Formula, Case, Method, Remark, "Cu 2p3/2 BE (vs. EF, one-point calibration to experiment) [eV]", Cu 2p3/2 relative binding energy (substrate line set to zero) [eV]
adsorbate-free Cu (111) facet, "surface Cu atom (bonded to 9 Cu, and to Cl of the adsorbate; level with the adsorbate-free surface's top heavy atom; one of 6 alike) beside the adsorbed product of the step MoOCl4 → MoOCl3* + Cl*, surface coverage 1.14 nm⁻²", RPBE ΔSCF on r2SCAN+rVV10 geometries, "its lab check passed, but had no case like this; may be in another magnetic state; the product may have lower forms", 932.56, -0.25